DFT results

Q: What does LDA give for HfTa3Se7O (Pmm2) (remark: doubtful: it includes the strain energy of another functional's geometry)?
A: The ΔE_mix vs. Pmmm HfTa3O8 and Pmmm HfTa3Se8 is 79.52 meV/atom.